First-principles data

Q: What does r2SCAN-L give for an In dopant on a Ga site in GaRu4Zr3 (space group R-3m) (1 out of 4)?
A: The density of states within about 0.4 eV of the Fermi level is 0.407 states/eV per atom.

Task: estimate the DFT-PBEsol result for a neutral Ni antisite on the Fe site (site 3 of 3) in Fe3Ni4Pt (space group Pmmm) (calculated in a cell of 32 atoms).
Answer: density of states within about 0.4 eV of the Fermi level 0.963 states/eV per atom, spin polarisation near the Fermi level -47.84 %, net spin moment of the cell 42.21 μB and largest spin moment on one atom 2.892 μB

Task: estimate the r2SCAN+SOC result for CuMg2Y2 (space group C2/c).
Answer: density of states within about 0.4 eV of the Fermi level 0.802 states/eV per atom

Task: estimate the DFT (LDA) result for an Al dopant on a Si site (next to 2 Ag and 1 Si) in Ag2Si4Y3 (space group C2/m) (1 out of 12).
Answer: density of states within about 0.4 eV of the Fermi level 0.425 states/eV per atom

Q: What does DFT-r2SCAN give for a Si dopant on a Ti site in Au2Ti (space group I4/mmm) (1 out of 9)?
A: The density of states within about 0.4 eV of the Fermi level is 0.511 states/eV per atom, the spin polarisation near the Fermi level is 37.29 %, the net spin moment of the cell is 4.568 μB and the largest spin moment on one atom is 0.533 μB.

Task: estimate the DFT-r2SCAN result for a neutral C monovacancy (site 2 of 2) in C3In2N3Zr8 (space group P-3m1) (calculated in a cell of 48 atoms).
Answer: density of states within about 0.4 eV of the Fermi level 0.316 states/eV per atom

Task: estimate the DFT-PBEsol result for Ge8Pd3Pt3 (space group P2/m).
Answer: density of states within about 0.4 eV of the Fermi level 0.342 states/eV per atom and energy of mixing from Pt3Ge4 and Pd3Ge4 in the R-3m structure -2.965 meV/atom

Q: What does DFT (LDA) give for CoCuIn (space group Cmcm)?
A: The density of states within about 0.4 eV of the Fermi level is 0.838 states/eV per atom and the largest spin moment on one atom is 1.107 μB.

Q: What does DFT-r2SCAN give for a Pb dopant on an In site in L12 InPt3 (space group Pm-3m) (x_Pb = 25%)?
A: The density of states within about 0.4 eV of the Fermi level is 0.602 states/eV per atom.

Task: estimate the DFT-HSE06 result for Ni substituting for Al in BaCaCuAl (space group R3m) (1 in 7).
Answer: density of states within about 0.4 eV of the Fermi level 0.715 states/eV per atom

Task: estimate the DFT (LDA) result for a neutral H interstitial in SrGa6 (space group P4/mmm) (28-atom cell).
Answer: density of states within about 0.4 eV of the Fermi level 0.312 states/eV per atom

Q: What does DFT-HSE06 give for a neutral Ru antisite on the Ti site (site 1 of 4) in Ni3RuSi4Ti4 (space group Pm) (calculated in a cell of 24 atoms)?
A: The density of states within about 0.4 eV of the Fermi level is 0.412 states/eV per atom.

Task: estimate the DFT-r2SCAN result for a Si dopant on an Al site (next to 1 Ni and 7 Ru) in Al7NiRu6 (space group R-3) (1 out of 14).
Answer: density of states within about 0.4 eV of the Fermi level 0.594 states/eV per atom

Task: estimate the DFT-HSE06 result for a neutral C monovacancy (site 1 of 2) in CN2Nb2Ta (space group P3m1) (calculated in a cell of 48 atoms).
Answer: density of states within about 0.4 eV of the Fermi level 0.247 states/eV per atom

Task: estimate the r2SCAN+D3(BJ)-ATM+SOC result for Cd substituting for In in BaAuIn2Ge (space group I4mm) (1 in 10).
Answer: density of states within about 0.4 eV of the Fermi level 0.334 states/eV per atom

Q: What does SOGGA give for ordered TaW0.5Mo0.5N2 (space group P3m1)?
A: The density of states within about 0.4 eV of the Fermi level is 0.306 states/eV per atom.

Q: What does DFT-r2SCAN give for LaYCoIn (space group Cmc21)?
A: The density of states within about 0.4 eV of the Fermi level is 0.651 states/eV per atom and the energy of mixing from La2CoIn and Y2CoIn in the Cmcm structure is -3.717 meV/atom.

Task: estimate the DFT-PBEsol result for a neutral Cu antisite on the Ir site (site 1 of 2) in Al2CrCuIr2Zr2 (space group P-4m2) (calculated in a cell of 32 atoms).
Answer: density of states within about 0.4 eV of the Fermi level 0.547 states/eV per atom, spin polarisation near the Fermi level -36.93 %, net spin moment of the cell 7.646 μB and largest spin moment on one atom 1.856 μB

Q: What does DFT-PBEsol give for Au substituting for In (4-fold site) in Ba2Mg4In3Ga (space group C222) (1 in 9)?
A: The density of states within about 0.4 eV of the Fermi level is 0.594 states/eV per atom.

Task: estimate the TM result for a Sn dopant on an Al site in Al2Pd5U (space group I4/mmm) (x_Sn = 25%).
Answer: density of states within about 0.4 eV of the Fermi level 0.689 states/eV per atom, spin polarisation near the Fermi level 63.56 %, net spin moment of the cell 4.567 μB and largest spin moment on one atom 2.232 μB

Q: What does DFT-r2SCAN give for AgAu2Mn (space group I-4m2)?
A: The density of states within about 0.4 eV of the Fermi level is 0.320 states/eV per atom, the spin polarisation near the Fermi level is -19.79 % and the largest spin moment on one atom is 4.406 μB.

Task: estimate the EV93 result for CoMg6Sn2 (space group P-62m).
Answer: density of states within about 0.4 eV of the Fermi level 0.464 states/eV per atom

Q: What does r2SCAN+D4 give for the (11-20) surface of NiAs-type AlP (space group P63/mmc) (8.9 Å film)?
A: The density of states within about 0.4 eV of the Fermi level is 0.183 states/eV per atom.

Q: What does MS1 give for a Cu dopant on a Co site (site 2 of 3) in Al4Co5Nb (space group P4/mmm) (1 out of 20)?
A: The density of states within about 0.4 eV of the Fermi level is 0.367 states/eV per atom.